NaNb2TeSe3 [P3m1] / r²SCAN+rVV10 / enthalpy of formation -0.99 eV per atom
CeZrIn<sub>6</sub> [P4/mmm, #123] / r²SCAN+rVV10 / enthalpy of formation -0.45 eV per atom
Ba5Ga4Se10 [C2] / r2SCAN / enthalpy of formation -1.58 eV per atom
Ho<sub>2</sub>NiIn [P4/mmm, #123] / r2SCAN / enthalpy of formation -0.51 eV per atom